Relaxed structures from a DFT study of the Si vacancy at the C core of the 90° Shockley partial in SiC (F-43m)

They can include metastable forms and reference structures, such as a clean host or a free molecule. Learned potentials proposed many of the starting structures, and made any amorphous part.

The defect in the dipole's cell (C288Si287, charge -1, net moment 1 μB), relaxed in r2SCAN:
575
Lattice="15.0888 -15.1411 0.0158 16.9147 15.1411 -0.0209 0 0 12.3218" pbc="T T T"
C 19.141 -7.861 0.008
Si 15.612 -7.25 0.008
Si 20.91 -7.239 0.01
C 15.656 -5.359 0.012
C 20.937 -5.367 0.017
Si 22.708 -4.764 0.038
Si 6.602 -4.699 0.004
Si 12.095 -4.717 0.003
Si 17.449 -4.723 0.015
C 22.764 -2.883 0.038
C 27.852 -2.909 -0.002
C 6.526 -2.805 0.001
C 12.201 -2.824 0.005
C 17.564 -2.835 0.019
Si 2.874 -2.195 0.004
Si 14.045 -2.196 0.013
Si 19.374 -2.204 0.019
C 2.612 -0.307 0.026
C 14.303 -0.312 0.017
Si 16.11 0.325 0.014
Si 6.048 0.364 0.015
C 16.277 2.214 0.009
C 11.068 2.348 -0.001
Si 23.524 2.744 0.009
Si 18.079 2.844 0.006
Si 12.822 2.9 0.008
C 18.15 4.736 0.004
C 23.545 4.674 0.001
C 12.865 4.765 0.013
Si 9.342 5.399 -0.004
Si 14.628 5.38 0.008
Si 19.948 5.356 0.001
C 9.338 7.256 0.01
C 14.636 7.256 0.008
C 19.965 7.255 -0.004
Si 11.105 7.861 0.026
Si 16.4 7.89 -0.001
Si 21.757 7.882 -0.005
C 16.365 9.776 -0.008
C 21.733 9.786 -0.013
Si 12.829 10.363 0.006
Si 18.128 10.411 -0.013
Si 10.914 0.502 0.145
C 11.085 9.721 0.052
Si 24.516 -2.277 0.178
C 24.958 -0.384 0.582
Si 8.812 0.507 1.168
C 26.545 -0.459 1.297
C 9.412 -2.735 1.448
C 23.928 0.376 1.359
C 13.045 -12.938 1.53
Si 14.807 -12.296 1.541
C 14.736 -10.405 1.542
C 20.031 -10.357 1.533
Si 11.117 -9.828 1.537
Si 16.506 -9.765 1.546
C 11.125 -7.902 1.537
C 16.499 -7.876 1.547
C 21.78 -7.863 1.548
Si 12.928 -7.26 1.544
Si 7.545 -7.244 1.547
C 12.971 -5.356 1.548
C 7.552 -5.305 1.54
Si 9.369 -4.667 1.504
C 3.825 -2.814 1.548
Si 26.961 -2.301 1.536
Si 11.343 -2.152 1.53
C 16.968 -0.312 1.547
C 22.457 -0.245 1.521
Si 18.818 0.315 1.534
Si 30.159 0.308 1.502
C 3.258 2.233 1.529
C 13.645 2.221 1.548
C 18.962 2.205 1.538
C 8.445 2.322 1.469
Si 26.243 2.657 1.507
Si 20.793 2.804 1.538
Si 4.98 2.911 1.516
Si 15.424 2.852 1.549
Si 10.197 2.951 1.53
C 26.222 4.623 1.513
C 15.493 4.739 1.547
C 20.842 4.71 1.536
C 10.217 4.801 1.545
Si 22.654 5.311 1.545
Si 6.697 5.418 1.514
Si 17.273 5.37 1.543
C 22.668 7.242 1.535
C 17.29 7.261 1.54
Si 13.747 7.876 1.549
Si 19.07 7.892 1.535
C 13.716 9.751 1.546
C 19.041 9.788 1.529
Si 15.462 10.397 1.532
Si 20.822 10.428 1.527
C 15.372 12.281 1.516
Si 17.107 12.932 1.516
C 16.881 14.823 1.51
Si 23.547 -7.263 1.566
Si 18.273 -7.233 1.55
C 23.547 -5.408 1.581
C 18.317 -5.348 1.554
Si 25.299 -4.807 1.628
Si 14.782 -4.727 1.552
Si 20.102 -4.714 1.561
C 14.895 -2.834 1.557
C 20.218 -2.821 1.561
Si 16.723 -2.197 1.557
Si 22.027 -2.187 1.585
Si 5.61 -2.145 1.564
C 5.335 -0.256 1.611
C 11.758 -0.299 1.595
Si 3.477 0.346 1.559
Si 13.504 0.329 1.568
C 24.302 1.924 1.551
Si 11.987 5.385 1.551
C 11.989 7.247 1.562
C 25.279 -2.97 1.697
C 9.091 -0.277 2.895
Si 8.602 -2.106 3.02
C 29.265 -0.341 2.999
Si 27.359 0.238 2.953
C 27.226 2.134 3.032
Si 29.012 2.802 3.042
Si 7.575 2.954 3.017
C 7.578 4.81 3.047
Si 14.46 12.917 3.047
C 15.711 -12.924 3.08
Si 17.461 -12.281 3.088
C 12.039 -10.437 3.075
C 17.397 -10.394 3.085
Si 13.825 -9.788 3.08
Si 19.153 -9.745 3.083
C 8.44 -7.908 3.081
C 13.823 -7.891 3.082
C 19.144 -7.867 3.089
Si 15.611 -7.253 3.086
Si 10.231 -7.248 3.075
Si 20.911 -7.237 3.091
C 15.658 -5.362 3.089
C 20.937 -5.366 3.103
C 10.258 -5.312 3.066
Si 22.706 -4.752 3.121
Si 12.083 -4.709 3.086
Si 17.451 -4.721 3.093
Si 6.654 -4.644 3.086
C 22.755 -2.888 3.141
C 27.847 -2.902 3.089
C 12.17 -2.808 3.099
C 17.57 -2.835 3.093
C 6.647 -2.672 3.087
Si 2.866 -2.198 3.082
Si 14.034 -2.191 3.097
Si 19.381 -2.198 3.101
C 2.62 -0.305 3.082
C 14.303 -0.307 3.118
C 19.655 -0.322 3.074
Si 0.814 0.324 3.063
Si 10.864 0.347 3.096
Si 16.117 0.325 3.095
Si 21.535 0.293 3.118
C 11.012 2.239 3.065
C 16.284 2.215 3.086
C 21.652 2.178 3.102
C 5.82 2.356 3.067
Si 23.509 2.664 3.114
Si 18.087 2.841 3.081
Si 12.788 2.856 3.083
C 23.55 4.624 3.08
C 12.844 4.736 3.089
C 18.156 4.737 3.08
Si 25.341 5.288 3.063
Si 9.34 5.41 3.079
Si 14.617 5.365 3.086
Si 19.955 5.357 3.077
C 14.628 7.246 3.087
C 9.338 7.263 3.091
C 19.975 7.264 3.073
Si 11.107 7.858 3.105
Si 16.395 7.884 3.079
Si 21.773 7.894 3.072
C 11.092 9.708 3.129
C 16.36 9.771 3.073
C 21.764 9.823 3.066
Si 12.826 10.365 3.089
Si 18.123 10.408 3.067
C 18.025 12.297 3.057
Si 6.012 0.505 3.213
Si 24.476 -2.195 3.283
Si 8.104 0.513 4.25
C 26.682 -0.413 4.524
C 13.026 -12.944 4.606
Si 14.797 -12.304 4.617
C 14.729 -10.411 4.621
C 20.028 -10.357 4.632
Si 11.126 -9.813 4.615
Si 16.5 -9.771 4.625
C 11.131 -7.894 4.614
C 16.492 -7.883 4.627
C 21.779 -7.868 4.629
Si 7.544 -7.251 4.621
Si 12.929 -7.259 4.621
Si 23.546 -7.265 4.644
Si 18.265 -7.241 4.629
C 12.973 -5.359 4.621
C 18.303 -5.361 4.635
C 7.55 -5.312 4.623
Si 9.365 -4.672 4.617
Si 14.781 -4.731 4.627
Si 20.082 -4.73 4.642
C 3.808 -2.834 4.616
C 14.895 -2.841 4.629
C 9.404 -2.74 4.617
Si 26.97 -2.279 4.636
Si 16.716 -2.2 4.629
Si 5.575 -2.147 4.623
C 16.956 -0.316 4.624
Si 3.415 0.336 4.641
Si 18.775 0.315 4.614
Si 30.131 0.302 4.56
C 24.486 1.994 4.635
C 3.251 2.232 4.617
C 13.634 2.222 4.627
C 18.945 2.208 4.623
C 8.435 2.324 4.551
Si 26.285 2.716 4.594
Si 15.422 2.847 4.624
Si 20.767 2.819 4.628
Si 4.975 2.915 4.619
Si 10.192 2.905 4.602
C 15.49 4.735 4.625
C 20.834 4.72 4.62
C 26.251 4.655 4.599
C 10.213 4.771 4.614
Si 22.651 5.301 4.615
Si 6.697 5.412 4.598
Si 11.982 5.373 4.631
Si 17.273 5.365 4.62
C 11.986 7.238 4.641
C 22.667 7.235 4.609
C 17.288 7.256 4.618
Si 13.746 7.87 4.628
Si 19.069 7.886 4.613
C 13.716 9.742 4.625
C 19.037 9.78 4.606
Si 15.46 10.398 4.612
Si 20.816 10.418 4.604
C 15.368 12.286 4.595
Si 17.106 12.932 4.594
C 16.879 14.824 4.576
C 23.548 -5.412 4.659
Si 25.306 -4.82 4.69
C 20.175 -2.859 4.652
Si 11.299 -2.157 4.653
Si 21.959 -2.219 4.678
C 22.267 -0.394 4.668
C 5.161 -0.282 4.678
C 11.576 -0.27 4.698
Si 13.44 0.339 4.653
C 25.298 -2.993 4.759
Si 24.715 -0.002 4.768
C 7.825 -0.284 5.961
Si 27.499 0.247 6.041
C 10.272 -5.337 6.145
Si 8.321 -2.14 6.091
C 29.33 -0.342 6.112
Si 21.412 0.274 6.128
C 27.241 2.14 6.133
C 5.871 2.259 6.143
Si 29.018 2.814 6.133
Si 7.585 2.938 6.104
C 7.576 4.794 6.132
Si 25.341 5.299 6.14
Si 21.758 7.874 6.15
C 21.734 9.781 6.145
Si 18.126 10.41 6.147
C 18.03 12.299 6.138
Si 14.467 12.908 6.137
C 15.703 -12.927 6.16
Si 17.452 -12.284 6.167
C 12.043 -10.427 6.157
C 17.391 -10.396 6.166
Si 13.826 -9.785 6.162
Si 19.145 -9.738 6.164
C 8.44 -7.901 6.162
C 13.82 -7.888 6.163
C 19.137 -7.865 6.169
Si 10.236 -7.254 6.154
Si 15.607 -7.254 6.167
Si 20.906 -7.245 6.171
C 15.647 -5.364 6.171
C 20.93 -5.377 6.183
Si 22.701 -4.779 6.201
Si 6.602 -4.702 6.162
Si 12.092 -4.72 6.161
Si 17.437 -4.728 6.173
C 22.758 -2.911 6.223
C 27.856 -2.927 6.171
C 6.526 -2.807 6.161
C 12.198 -2.827 6.163
C 17.54 -2.842 6.177
Si 2.873 -2.196 6.164
Si 14.041 -2.199 6.168
Si 19.337 -2.205 6.176
C 2.612 -0.308 6.186
C 14.298 -0.315 6.169
C 19.563 -0.323 6.167
Si 0.802 0.321 6.155
Si 16.102 0.322 6.16
Si 6.048 0.362 6.175
C 16.275 2.211 6.166
C 21.642 2.168 6.164
C 11.069 2.347 6.158
Si 23.511 2.682 6.169
Si 18.077 2.841 6.163
Si 12.822 2.899 6.167
C 23.546 4.637 6.153
C 18.15 4.734 6.162
C 12.864 4.765 6.172
Si 9.341 5.393 6.153
Si 14.628 5.378 6.167
Si 19.948 5.355 6.16
C 9.338 7.246 6.164
C 14.635 7.255 6.168
C 19.965 7.254 6.155
Si 11.105 7.851 6.187
Si 16.399 7.889 6.159
C 11.086 9.706 6.216
C 16.363 9.775 6.153
Si 12.828 10.351 6.168
Si 24.523 -2.36 6.347
Si 10.916 0.501 6.303
C 24.997 -0.553 6.726
Si 8.813 0.506 7.328
C 26.549 -0.509 7.447
C 9.412 -2.735 7.608
C 8.446 2.32 7.629
C 13.041 -12.939 7.687
Si 14.803 -12.299 7.699
C 14.732 -10.409 7.702
C 20.028 -10.365 7.693
Si 11.122 -9.814 7.698
Si 16.501 -9.771 7.705
C 11.128 -7.893 7.699
C 16.49 -7.885 7.707
C 21.774 -7.88 7.707
Si 12.927 -7.258 7.705
Si 23.546 -7.291 7.721
Si 7.545 -7.243 7.704
Si 18.261 -7.247 7.71
C 12.967 -5.355 7.709
C 18.293 -5.367 7.714
C 23.544 -5.449 7.735
C 7.552 -5.304 7.698
Si 9.369 -4.666 7.664
Si 14.774 -4.73 7.712
Si 20.069 -4.746 7.719
C 20.147 -2.866 7.721
C 3.826 -2.815 7.708
C 14.88 -2.837 7.718
Si 21.921 -2.266 7.736
Si 26.96 -2.336 7.707
Si 11.343 -2.153 7.69
Si 16.697 -2.201 7.715
Si 5.611 -2.146 7.723
C 22.127 -0.38 7.692
C 16.913 -0.315 7.715
Si 3.476 0.344 7.719
Si 13.506 0.327 7.728
Si 18.725 0.318 7.698
Si 30.155 0.307 7.651
C 3.257 2.23 7.689
C 13.645 2.219 7.709
C 18.942 2.208 7.708
Si 26.25 2.708 7.678
Si 15.423 2.849 7.71
Si 20.775 2.816 7.705
Si 4.978 2.906 7.676
Si 10.197 2.949 7.69
C 15.493 4.736 7.708
C 20.836 4.718 7.702
C 26.236 4.654 7.68
C 10.216 4.797 7.705
Si 22.653 5.308 7.699
Si 6.694 5.406 7.673
Si 11.987 5.381 7.712
Si 17.273 5.369 7.703
C 11.988 7.241 7.725
C 22.669 7.239 7.69
C 17.289 7.26 7.7
Si 13.747 7.872 7.711
Si 19.07 7.892 7.694
C 13.716 9.746 7.711
C 19.041 9.788 7.689
Si 15.462 10.395 7.694
Si 20.822 10.427 7.685
C 15.373 12.279 7.678
Si 17.108 12.931 7.676
C 16.878 14.821 7.668
Si 25.297 -4.849 7.796
C 5.335 -0.257 7.771
C 11.759 -0.299 7.755
C 24.368 2.084 7.772
C 25.272 -3.018 7.89
Si 23.893 0.207 7.986
C 9.093 -0.277 9.056
Si 27.386 0.255 9.091
C 15.709 -12.926 9.239
Si 17.459 -12.286 9.248
C 12.046 -10.427 9.236
C 17.392 -10.401 9.245
Si 13.829 -9.785 9.24
Si 19.147 -9.757 9.243
C 8.441 -7.889 9.243
C 13.823 -7.889 9.244
C 19.131 -7.885 9.249
Si 15.608 -7.255 9.247
Si 20.896 -7.267 9.249
Si 10.236 -7.236 9.236
C 10.259 -5.305 9.228
Si 12.084 -4.706 9.248
Si 6.654 -4.642 9.245
C 6.648 -2.671 9.247
Si 2.867 -2.199 9.242
Si 8.604 -2.105 9.181
C 2.62 -0.307 9.242
C 19.538 -0.328 9.247
C 29.271 -0.34 9.155
Si 0.814 0.322 9.221
Si 21.334 0.274 9.212
C 11.012 2.238 9.227
C 27.235 2.156 9.193
C 5.819 2.354 9.228
Si 18.077 2.846 9.247
Si 29.023 2.812 9.201
Si 12.788 2.854 9.245
Si 7.575 2.951 9.178
C 18.153 4.74 9.244
C 7.577 4.805 9.208
Si 25.348 5.32 9.225
Si 9.34 5.403 9.242
Si 14.617 5.363 9.248
Si 19.951 5.365 9.239
C 14.629 7.244 9.249
C 19.974 7.269 9.234
Si 16.396 7.883 9.241
Si 21.772 7.898 9.23
C 16.361 9.77 9.234
C 21.765 9.825 9.225
Si 18.124 10.407 9.228
C 18.027 12.297 9.217
Si 14.464 12.915 9.207
C 15.648 -5.365 9.251
C 20.906 -5.412 9.258
Si 22.673 -4.839 9.266
Si 17.436 -4.731 9.254
C 22.678 -3.015 9.27
C 27.851 -2.905 9.257
C 12.168 -2.807 9.262
C 17.538 -2.844 9.256
Si 14.03 -2.191 9.262
Si 19.33 -2.216 9.257
C 14.294 -0.307 9.289
Si 10.866 0.347 9.258
Si 16.1 0.325 9.271
C 16.277 2.214 9.252
C 21.646 2.165 9.26
Si 23.525 2.749 9.304
C 12.844 4.734 9.251
C 23.542 4.675 9.262
C 9.338 7.255 9.254
Si 11.108 7.848 9.273
C 11.094 9.697 9.304
Si 12.828 10.358 9.256
Si 24.362 -2.345 9.427
Si 6.012 0.503 9.374
C 23.849 -0.513 9.86
Si 8.105 0.512 10.412
C 22.325 -0.488 10.586
C 26.734 -0.384 10.682
Si 30.14 0.306 10.718
C 8.435 2.324 10.713
C 16.883 14.825 10.736
C 13.033 -12.941 10.765
Si 14.802 -12.302 10.778
C 14.732 -10.41 10.783
C 20.028 -10.359 10.793
Si 11.146 -9.785 10.776
Si 16.501 -9.772 10.786
C 11.141 -7.876 10.775
C 16.49 -7.885 10.788
C 21.779 -7.873 10.791
Si 23.548 -7.272 10.809
Si 7.544 -7.239 10.785
Si 12.936 -7.25 10.783
Si 18.261 -7.248 10.789
C 12.977 -5.352 10.784
C 18.294 -5.369 10.794
C 23.548 -5.418 10.82
C 7.551 -5.305 10.786
Si 20.069 -4.755 10.796
Si 9.367 -4.667 10.78
Si 14.783 -4.728 10.792
C 20.146 -2.882 10.798
C 3.809 -2.833 10.777
C 14.895 -2.839 10.796
C 9.405 -2.737 10.78
Si 21.918 -2.313 10.791
Si 26.964 -2.269 10.783
Si 11.299 -2.155 10.817
Si 16.714 -2.2 10.801
Si 5.576 -2.146 10.784
C 5.162 -0.282 10.84
C 16.952 -0.314 10.806
Si 3.415 0.336 10.802
Si 13.438 0.34 10.823
Si 18.763 0.321 10.798
C 24.552 2.146 10.849
C 3.25 2.231 10.778
C 13.633 2.222 10.792
C 18.942 2.212 10.789
Si 15.419 2.848 10.79
Si 20.764 2.827 10.78
Si 26.333 2.805 10.763
Si 4.975 2.913 10.78
Si 10.191 2.905 10.765
C 15.49 4.736 10.789
C 20.833 4.727 10.781
C 26.277 4.709 10.76
C 10.212 4.771 10.778
Si 22.643 5.335 10.786
Si 6.697 5.408 10.76
Si 11.982 5.372 10.794
Si 17.272 5.368 10.784
C 11.987 7.235 10.807
C 17.288 7.258 10.78
C 22.664 7.255 10.776
Si 13.747 7.869 10.791
Si 19.069 7.889 10.776
C 13.718 9.743 10.789
C 19.038 9.782 10.768
Si 15.463 10.398 10.773
Si 20.817 10.419 10.766
C 15.372 12.287 10.755
Si 17.11 12.932 10.754
Si 25.303 -4.811 10.856
C 25.28 -2.953 10.911
C 11.575 -0.269 10.863
Si 24.991 0.272 11.056
C 7.825 -0.283 12.122
Si 21.585 0.287 12.246
Si 27.546 0.26 12.225
C 15.705 -12.925 12.322
Si 17.454 -12.282 12.329
C 12.051 -10.42 12.318
C 17.394 -10.393 12.328
Si 13.833 -9.78 12.324
Si 19.147 -9.734 12.326
C 8.443 -7.891 12.326
C 13.825 -7.883 12.325
Si 10.24 -7.248 12.317
C 10.275 -5.332 12.308
Si 8.321 -2.139 12.253
C 19.687 -0.326 12.3
C 29.349 -0.34 12.276
Si 0.804 0.322 12.318
C 21.677 2.178 12.287
C 27.266 2.152 12.288
C 5.871 2.261 12.305
Si 29.037 2.823 12.296
Si 7.585 2.941 12.266
C 7.576 4.798 12.295
Si 25.345 5.316 12.305
C 18.031 12.3 12.3
Si 14.472 12.91 12.295
